compound & method & remark & result \\
\hline
Sr$_3$Mo/a-ZrO$_2$ interface & DFT-r2SCAN & a learned potential made the glass; this method failed a lab check: effective work function on HfO₂ & EWF 3.596 eV \\
AlSb (110) [F$\bar{4}$3m] on top of AlP (110) [F$\bar{4}$3m] & r²SCAN+rVV10 & - & work per unit area to separate the interface into two free surfaces 0.87 J m⁻²; shortest interatomic distance across the interface 2.41 angstrom; interface dipole Δ 0.04 eV \\
Hf2Ga3 on CdS(000-1) & DFT-r2SCAN & - & areal energy density of the interface 0.22 J m⁻² \\
CaS (100) [Fm$\bar{3}$m] on top of Ag$_2$ZnSnS$_4$ (001) [I$\bar{4}$2m] & r²SCAN+rVV10 & - & work per unit area to separate the interface into two free surfaces 0.74 J m⁻²; shortest interatomic distance across the interface 2.50 angstrom; interface dipole Δ -0.64 eV \\
IrSi deposited on AlAs (001) & r²SCAN with HSE06 band edges & this method failed a lab check: a barrier's change between two contacts on one III–V crystal; this method failed a lab check: a barrier's change between two nitrides or other such compounds on Si or Ge & Φ$_{Bn}$ 1.01 eV; Φ$_{Bp}$ 0.98 eV \\
bilayer with MoSTe on top of phosphorene & r²SCAN+rVV10 with HSE06 band edges & - & conduction-band offset (MoSTe minus phosphorene) 0.511 eV \\
Im-3m Mo(100) on P4/nmm AgLaOS(001) & r²SCAN+rVV10 & - & shortest interatomic distance across the interface 2.45 angstrom; interface dipole Δ 0.49 eV \\
Ag$_2$O$_3$ (010) [Fdd2]/CaMoO$_4$ (001) [I4$_1$/a] heterojunction & r²SCAN+rVV10 with HSE06 band edges & - & valence-band offset (Ag$_2$O$_3$ minus CaMoO$_4$) 1.45 eV; conduction-band offset (Ag$_2$O$_3$ minus CaMoO$_4$) -1.66 eV \\